Simulation summary

Formula & Symmetry & Method & Remark & Energy of mixing from Ru2AgCu3 and Ru2AgNi3 in the Amm2 structure [meV/atom] \\
\hline
Ru2AgCuNi2 & Pm & r²SCAN & doubtful: it includes the strain energy of another functional's geometry & 2.409 \\